| Compound | Symmetry | Method | Result |
|---|---|---|---|
| MoNi₃O₆ | C2 | r2SCAN+U | density 5.66 g cm⁻³; energy relative to the most stable decomposition products 150 meV atom⁻¹ |
| Cu₂AgAsS₄ | Pmn2₁ | r2SCAN+rVV10 | density 4.74 g cm⁻³; energy relative to the most stable decomposition products 27 meV atom⁻¹; energy of cohesion 3.59 eV atom⁻¹ |
| Bi₂YNa₂Cs | Pmmn | DFT-r2SCAN | density 4.95 g cm⁻³; energy relative to the most stable decomposition products 51 meV atom⁻¹; energy of cohesion 2.62 eV atom⁻¹ |
| Lu2In3P5 | R-3m | r2SCAN+rVV10 | density 6.77 g cm⁻³; energy relative to the most stable decomposition products 211 meV atom⁻¹; energy of cohesion 4.21 eV atom⁻¹; total density of states (TDOS) at EF 0.22 per eV per atom |
| Na4Mn2Sc3RhO10 | Cm | DFT-r2SCAN | density 4.37 g cm⁻³; energy relative to the most stable decomposition products 88 meV atom⁻¹; energy of cohesion 5.35 eV atom⁻¹; total density of states (TDOS) at EF 0.11 per eV per atom |
| PtNiZnO₄ | Imma | r2SCAN+U | density 8.29 g cm⁻³ |
| Mn4AlSnGe | P4/nmm | DFT-r2SCAN | density 6.62 g cm⁻³; energy relative to the most stable decomposition products 61 meV atom⁻¹; energy of cohesion 3.50 eV atom⁻¹; total density of states (TDOS) at EF 0.35 per eV per atom |
| ZnGeC | P1 | DFT-r2SCAN | density 5.04 g cm⁻³; energy relative to the most stable decomposition products 53 meV atom⁻¹; energy of cohesion 4.27 eV atom⁻¹; total density of states (TDOS) at EF 0.11 per eV per atom |
| GaNi | P2₁3 | DFT-r2SCAN | density 8.72 g cm⁻³; energy relative to the most stable decomposition products 7 meV atom⁻¹; energy of cohesion 4.14 eV atom⁻¹; total density of states (TDOS) at EF 0.34 per eV per atom |
| CrV2CN2 | P3m1 | DFT-r2SCAN | density 6.38 g cm⁻³; energy relative to the most stable decomposition products 125 meV atom⁻¹; energy of cohesion 5.82 eV atom⁻¹; total density of states (TDOS) at EF 0.22 per eV per atom |
| Fe2Ga2Ge3 | C2/m | DFT-r2SCAN | density 6.23 g cm⁻³; energy relative to the most stable decomposition products 60 meV atom⁻¹; energy of cohesion 3.81 eV atom⁻¹; total density of states (TDOS) at EF 0.34 per eV per atom |
| Sc2Ir2B | Amm2 | DFT-r2SCAN | density 11.12 g cm⁻³; energy relative to the most stable decomposition products 142 meV atom⁻¹; energy of cohesion 6.58 eV atom⁻¹; total density of states (TDOS) at EF 0.44 per eV per atom |
| K₃MnGa₂O₁₀H₄ | Cm | DFT-r2SCAN | density 2.66 g cm⁻³; energy relative to the most stable decomposition products 40 meV atom⁻¹; energy of cohesion 4.06 eV atom⁻¹ |
| ZnY₂GeO₆ | P2₁/c | DFT-r2SCAN | density 6.17 g cm⁻³; energy relative to the most stable decomposition products 22 meV atom⁻¹; energy of cohesion 5.91 eV atom⁻¹ |
| Sc₂PdBaO₆ | P2₁/c | r2SCAN+rVV10 | density 5.25 g cm⁻³; energy relative to the most stable decomposition products 76 meV atom⁻¹; energy of cohesion 5.96 eV atom⁻¹ |
| ScNbF7 | P42/mnm | r2SCAN+rVV10 | density 3.55 g cm⁻³; energy relative to the most stable decomposition products 51 meV atom⁻¹; energy of cohesion 5.58 eV atom⁻¹ |
| Sr2LaGaS5 | Ccce | DFT-r2SCAN | density 4.13 g cm⁻³; energy relative to the most stable decomposition products 59 meV atom⁻¹; energy of cohesion 4.79 eV atom⁻¹ |
| CaSrSi₂F₁₂ | R-3 | DFT-r2SCAN | density 3.11 g cm⁻³; energy relative to the most stable decomposition products 19 meV atom⁻¹; energy of cohesion 5.23 eV atom⁻¹ |
| Rh₂ZnO₅ | Imm2 | DFT-r2SCAN | density 6.91 g cm⁻³; energy relative to the most stable decomposition products 111 meV atom⁻¹; energy of cohesion 4.34 eV atom⁻¹; total density of states (TDOS) at EF 0.29 per eV per atom |
| Ga₂Mg₂O₅ | P-1 | DFT-r2SCAN | density 4.90 g cm⁻³; energy relative to the most stable decomposition products 22 meV atom⁻¹; energy of cohesion 5.09 eV atom⁻¹ |
| Sn₃CoSc₅ | P6₃/mcm | DFT-r2SCAN | density 5.49 g cm⁻³; energy relative to the most stable decomposition products 40 meV atom⁻¹; energy of cohesion 4.48 eV atom⁻¹; total density of states (TDOS) at EF 0.48 per eV per atom |
| Ti₂Zn₂O₅ | C2/m | r2SCAN+U | density 4.75 g cm⁻³; energy relative to the most stable decomposition products 54 meV atom⁻¹ |
| PtO₇N₂ | P2₁/c | r2SCAN+rVV10 | density 4.64 g cm⁻³; energy relative to the most stable decomposition products 50 meV atom⁻¹; energy of cohesion 3.86 eV atom⁻¹ |
| Zn₂GeN₂ | Pc | DFT-r2SCAN | density 6.24 g cm⁻³; energy relative to the most stable decomposition products 52 meV atom⁻¹; energy of cohesion 3.50 eV atom⁻¹; total density of states (TDOS) at EF 0.04 per eV per atom |